DFT results

| formula | space group | method | main component Vzz of the EFG tensor at Ag [×10²¹ V/m²] | EFG asymmetry (Ag) |
|---|---|---|---|---|
| trigonal AuAg2Pt3 | P-3m1, no. 164 | DFT-r2SCAN | -5.47 | 0.00 |